DFT results

According to DFT (PBEsol), monoclinic ZrWTi₂Si₄ [Pm, No. 6] has an elastic Debye temperature of 511.5 K.
At the PET-OMat-S (machine-learned potential) level, trigonal NbV₂Au₉ [P3̄m1, No. 164] shows an elastic Debye temperature of 126.3 K.
At the DFT (PBEsol) level, monoclinic K₂HSCl [P2₁/m, No. 11] shows an elastic Debye temperature of 208.8 K.
According to HSE12, rhombohedral YInCO [R3̄m, No. 166] has an elastic Debye temperature of 484.1 K.
According to DFT (PBEsol), orthorhombic CoNi₂RhAl₄ [Pmmm, No. 47] has an elastic Debye temperature of 513.7 K.
According to MACE-MPA-0 (machine-learned potential), monoclinic PbSn₂ZnSe₄ [Cm, No. 8] has an elastic Debye temperature of 153.3 K.
According to PET-OMat-S (machine-learned potential), monoclinic Ga₃Al₂Bi₅ [C2, No. 5] has an elastic Debye temperature of 182.9 K.
At the DFT (PBEsol) level, orthorhombic RbSr₂TaO₅ [Immm, No. 71] shows an elastic Debye temperature of 393.2 K.
According to HSE03, rhombohedral MgCd₂ZnSe₄ [R3m, No. 160] has an elastic Debye temperature of 217.4 K.
At the SevenNet-l3i5 (machine-learned potential) level, AgCaAlTe3 [P1] (remark: doubtful) shows an elastic Debye temperature of 160.2 K.
According to DFT (PBEsol), TaMo2VSi4 [Pmm2] has an elastic Debye temperature of 355.7 K.
At the HISS+SOC level, rhombohedral BaSrTe₂O₈ [R3̄, No. 148] shows an elastic Debye temperature of 203.6 K.